Calculated properties

Within r2SCAN, Au2Pb2BiSb (P-4m2) is found to have a highest phonon frequency at q = 0 for the cell used in the calculation of 108.8 cm⁻¹ and a mixing energy relative to AuPbSb and AuPbBi in the F-43m structure of 0.202 meV atom⁻¹.
Within PBEsol, Sn4SSe2Te (Pmm2) is found to have a highest phonon frequency at q = 0 for the cell used in the calculation of 179.3 cm⁻¹.
Within r2SCAN+rVV10, cubic GeTe (#225) is found to have a highest phonon frequency at q = 0 for the cell used in the calculation of 86.67 cm⁻¹.
LaBiAl2O6 (I4mm) was studied in r2SCAN, where its highest phonon frequency at q = 0 for the cell used in the calculation equals 780.6 cm⁻¹.
monoclinic Nb2S5 (#11) was studied in rVV10, where its highest phonon frequency at q = 0 for the cell used in the calculation equals 512.4 cm⁻¹.
Sr3TiSn2O9 (P-3m1) was studied in SevenNet-l3i5 (machine-learned potential), where its highest phonon frequency at q = 0 for the cell used in the calculation equals 786.1 cm⁻¹.
Within PBEsol, monoclinic AgCdICl2 (#8) is found to have a highest phonon frequency at q = 0 for the cell used in the calculation of 239.8 cm⁻¹.
Within PBEsol, K2WO2F4 (C2/m) is found to have a highest phonon frequency at q = 0 for the cell used in the calculation of 852.7 cm⁻¹.
Within HSE06, Rb2ZrClI2Br3 (Fmm2) is found to have a highest phonon frequency at q = 0 for the cell used in the calculation of 309.1 cm⁻¹.
Within PET-OMat-S+D3(BJ) (machine-learned potential), defect stannite ZnGa2S4 is found to have a highest phonon frequency at q = 0 for the cell used in the calculation of 362.8 cm⁻¹.
Within MACE-MPA-0 (machine-learned potential), monoclinic Ca2TaO3 (#12) (on the lattice of Ca2VO3) is found to have a highest phonon frequency at q = 0 for the cell used in the calculation of 414.9 cm⁻¹.
Within r2SCAN, monoclinic Ga3AlSb4 (#6) is found to have a highest phonon frequency at q = 0 for the cell used in the calculation of 318.0 cm⁻¹.
orthorhombic MgLiVO4 (#63) was studied in r2SCAN+D3(BJ)-ATM, where its highest phonon frequency at q = 0 for the cell used in the calculation equals 923.4 cm⁻¹.
Within rVV10, monoclinic CuAuF4 (#12) is found to have a highest phonon frequency at q = 0 for the cell used in the calculation of 483.6 cm⁻¹ and a density of states within about 0.4 eV of the Fermi energy of 0.517 states/eV per atom.
Within MACE-MPA-0 (machine-learned potential), monoclinic La2HfZrGe2 (#12) is found to have a highest phonon frequency at q = 0 for the cell used in the calculation of 142.0 cm⁻¹ and a mixing energy relative to LaZrGe and LaHfGe in the I4/mmm structure of -2.143 meV atom⁻¹.
orthorhombic Zr3Ru6Sn2Ge (#71) was studied in r2SCAN, where its highest phonon frequency at q = 0 for the cell used in the calculation equals 248.3 cm⁻¹ and its mixing energy relative to ZrRu2Sn and ZrRu2Ge in the Fm-3m structure equals 10.37 meV atom⁻¹.
Within PBEsol, orthorhombic HfO2 (#60) (remark: doubtful: two programs disagree under PBEsol) is found to have a highest phonon frequency at q = 0 for the cell used in the calculation of 773.1 cm⁻¹.
GaB7N8 (P3m1) was studied in r2SCAN, where its highest phonon frequency at q = 0 for the cell used in the calculation equals 1121 cm⁻¹ and its mixing energy relative to GaN and BN in the P63mc structure equals 186.5 meV atom⁻¹.
monoclinic Pb2Sn2TeSSe2 (#6) was studied in r2SCAN, where its highest phonon frequency at q = 0 for the cell used in the calculation equals 202.3 cm⁻¹ and its mixing energy relative to PbSnSSe and PbSnTeSe in the P21/m structure equals 13.12 meV atom⁻¹.
monoclinic ZnCd2Al3Bi3Te3 (#8) was studied in PBEsol, where its highest phonon frequency at q = 0 for the cell used in the calculation equals 294.5 cm⁻¹ and its mixing energy relative to CdAlBiTe and ZnAlBiTe in the R3m structure equals -1.417 meV atom⁻¹.
triclinic Cu2TeI5Br (#1) was studied in r2SCAN+D3(BJ), where its highest phonon frequency at q = 0 for the cell used in the calculation equals 200.2 cm⁻¹ and its mixing energy relative to Cu2TeBr6 and Cu2TeI6 in the R-3 structure equals 3.030 meV atom⁻¹.
Within SevenNet-0+D3(BJ) (machine-learned potential), orthorhombic BaSr2SiO5 (#69) is found to have a highest phonon frequency at q = 0 for the cell used in the calculation of 904.1 cm⁻¹.
Within r2SCAN, trigonal RbCsZn2As2 (#164) is found to have a highest phonon frequency at q = 0 for the cell used in the calculation of 231.6 cm⁻¹.
monoclinic AcLaTl2Se2S2 (#10) was studied in SG4, where its highest phonon frequency at q = 0 for the cell used in the calculation equals 222.2 cm⁻¹ and its mixing energy relative to AcLaTl2Se4 and AcLaTl2S4 in the P2/m structure equals 3.821 meV atom⁻¹.
tetragonal YGaO2S (#99) was studied in PBEsol, where its highest phonon frequency at q = 0 for the cell used in the calculation equals 641.9 cm⁻¹.
Within SevenNet-0+D3(BJ) (machine-learned potential), orthorhombic MnTe (#36) (+2.4% biaxial strain in the (100) plane, other dimensions held) is found to have a highest phonon frequency at q = 0 for the cell used in the calculation of 164.0 cm⁻¹.
Within r2SCAN, Ba2CN2Cl2 (C2/m) is found to have a highest phonon frequency at q = 0 for the cell used in the calculation of 2013 cm⁻¹.
W3Pt (P2/m) was studied in MACE-MPA-0 (machine-learned potential), where its highest phonon frequency at q = 0 for the cell used in the calculation equals 131.7 cm⁻¹.
Within HSE06, monoclinic Li3LuAs2 (#12) is found to have a highest phonon frequency at q = 0 for the cell used in the calculation of 472.7 cm⁻¹.
Within r2SCAN, orthorhombic CsRb2AgF4 (#44) is found to have a highest phonon frequency at q = 0 for the cell used in the calculation of 324.4 cm⁻¹.
monoclinic CdGeI4 (#10) was studied in LDA, where its highest phonon frequency at q = 0 for the cell used in the calculation equals 172.9 cm⁻¹.
orthorhombic In2Al2P3As (#35) was studied in GFN1-xTB (tight binding), where its highest phonon frequency at q = 0 for the cell used in the calculation equals 389.5 cm⁻¹.